{"formula": "antiparallel SnS2/GaSe heterobilayer with AbbA CbA stacking (SnS2 on top)", "case": "stacking listed bottom to top, anions in uppercase, layers strained to a common in-plane lattice constant", "xc": "rev-vdW-DF2", "remark": "not checked against measurements", "valence-band maximum (VBM) vs. vacuum above the slab [eV]": -6.094, "conduction band minimum relative to the top vacuum level [eV]": -5.529}
{"formula": "gaseous Ir(OH)", "case": "name: hydroxoiridium", "xc": "ωB97M-V//ωB97X-D3(BJ)", "remark": "not a one-electron transition, so may not be a spectrum's first strong band", "energy change of the cation on relaxation from the neutral geometry [eV]": -0.05}
{"formula": "net ALD reaction MoI4(g) + 4/3 BH3(g) → Mo(s) + 2 H2(g) + 4/3 BI3(g)", "xc": "ωB97M(2) with measured sublimation enthalpies", "remark": "the same calculation in ωB97M-V missed its lab check", "Δ_rH(298 K) [eV]": -1.71}
{"formula": "dissociation of adsorbed NO into adsorbed N and O on W(110)", "xc": "rev-vdW-DF2", "remark": "the saddle has no imaginary mode on a rigid slab; the saddle is mainly another motion than the bond's breaking", "length of the breaking N-O bond in the transition state [angstrom]": 1.46, "net charge on the adsorbate at the saddle point (Bader partitioning) [e]": -1.43, "ΔZPE‡ (forward) [eV]": -0.01}
{"formula": "SiHF3* dissociation into SiF3* and H* on the Si-terminated C49-TiSi2(021) surface (a < c < b)", "xc": "r2SCAN+rVV10//rev-vdW-DF2", "remark": "the same calculation in rev-vdW-DF2 missed its lab check; the saddle is mainly another motion than the bond's breaking", "E_TS − E_IS, with the adsorbed reactant as initial state [eV]": 0.19, "apparent activation energy relative to the gas-phase reactant [eV]": -0.03}
{"formula": "pristine surface of amorphous InGaZnO4", "case": "surface Ga atom (bonded to 3 O, and to O of the adsorbate; 2.0 Å below the adsorbate-free surface's top heavy atom) beside intact adsorbed CO2, adsorbate coverage of 0.86 per nm²", "xc": "HSE06 ΔSCF on r2SCAN+rVV10 geometries", "remark": "its lab check passed, but had no case like this; one small patch, and a learned potential made the glass; a bond of the surface opens", "ΔE_B(Ga 2p3/2) relative to the substrate line [eV]": 0.53}
{"formula": "bixbyite indium(III) oxide", "sg": "Ia-3, No. 206", "case": "arsenic incorporated on the oxygen sublattice", "xc": "HSE06", "remark": "the host's gap may be too narrow; not checked against measurements", "(+3/+1) transition level above the valence band [eV]": 1.99, "(+3/+1) transition level below the conduction band [eV]": 0.62}
{"formula": "bare (111)-oriented iridium surface", "case": "C atom (bonded to 3 H and C; one of 2 alike) of intact adsorbed acetone, adsorbate coverage of 0.98 per nm²", "xc": "r2SCAN ΔSCF on r2SCAN+rVV10 geometries", "C 1s core-electron binding energy (CEBE) from E_F on a scale anchored to one measured line [eV]": 284.72}